Calculated properties

[B2GP-PLYP-D3(BJ)//ωB97X-D3(BJ)] gas-phase ion-pair formation e⁻ + SiMeI2 → SiMeI⁺ + I⁻ + e⁻ (remark: not checked against measurements): thermochemical threshold at 0 K = 7.25 eV
[B2GP-PLYP-D3(BJ)//ωB97X-D3(BJ)] gas-phase dissociative ionization e⁻ + NbMe2 → NbMe⁺ + CH3 + 2 e⁻ (remark: not checked against measurements): thermochemical threshold at 0 K = 9.44 eV
[ωB97M-V//ωB97X-D3(BJ)] the gas-phase dissociative electron attachment e⁻ + NbOCl2 → NbCl2⁻ + O (remark: not checked against measurements; a ground state's spin is unsure): thermochemical threshold at 0 K = 5.75 eV
[B2GP-PLYP-D3(BJ)//ωB97X-D3(BJ)] InCl2(OH2) + Cl⁺ + 2e⁻ channel in the electron ionization of gas-phase InCl3(OH2) (remark: not checked against measurements): thermochemical threshold at 0 K = 16.69 eV